r2SCAN gives amorphous Si66Al17Ba17 oxynitride with 32% N (remark: a learned potential made the glass) a static dielectric constant of 8.71.

r2SCAN predicts that a-B<sub>0.38</sub>Si<sub>0.34</sub>Al<sub>0.28</sub>O<sub>x</sub>N<sub>y</sub> (N/(N+O) = 0.44) (remark: a learned potential made the glass) has a static dielectric constant of 6.36.

r2SCAN gives a-Al<sub>0.41</sub>Hf<sub>0.36</sub>Zr<sub>0.23</sub>O<sub>x</sub>N<sub>y</sub> (N/(N+O) = 0.4) (remark: a learned potential made the glass) a static dielectric constant of 18.5.

r2SCAN gives amorphous Si63Sr21Y9Al7 oxynitride with 17% N (remark: a learned potential made the glass) a static dielectric constant of 8.24.

r2SCAN gives amorphous Si53Al35Y12 oxynitride with 25% N (remark: a learned potential made the glass) a static dielectric constant of 8.31.

r2SCAN predicts that a-SnO<sub>2</sub>-In<sub>2</sub>O<sub>3</sub>-SiO<sub>2</sub>-Al<sub>2</sub>O<sub>3</sub> (20.8 mol% SiO<sub>2</sub>, 11 mol% In<sub>2</sub>O<sub>3</sub> and 4.6 mol% Al<sub>2</sub>O<sub>3</sub>, balance SnO<sub>2</sub>) (remark: a learned potential made the glass) has a static dielectric constant of 13.6.

r2SCAN predicts that a-Ga<sub>6</sub>Ge<sub>25</sub>Sb<sub>14</sub>Se<sub>55</sub> (remark: a learned potential made the glass) has a static dielectric constant of 21.7.

r2SCAN gives a-Ta<sub>0.78</sub>La<sub>0.22</sub>O<sub>2.28</sub> (remark: a learned potential made the glass) a static dielectric constant of 19.4.

r2SCAN predicts that amorphous Ge39As31Se30 (remark: a learned potential made the glass) has a static dielectric constant of 17.6.

r2SCAN predicts that a-SnO<sub>2</sub>-In<sub>2</sub>O<sub>3</sub>-ZnO-Ga<sub>2</sub>O<sub>3</sub> (13.1 mol% In<sub>2</sub>O<sub>3</sub>, 13.1 mol% ZnO and 6 mol% Ga<sub>2</sub>O<sub>3</sub>, balance SnO<sub>2</sub>) (remark: a learned potential made the glass) has a static dielectric constant of 14.5.

r2SCAN predicts that amorphous Sn49In37Si14 oxide (remark: a learned potential made the glass) has a static dielectric constant of 15.0.

r2SCAN predicts that a-Al<sub>2</sub>O<sub>3</sub>-HfO<sub>2</sub> (33.3 mol% Al<sub>2</sub>O<sub>3</sub>, balance HfO<sub>2</sub>) (remark: a learned potential made the glass) has a static dielectric constant of 13.7.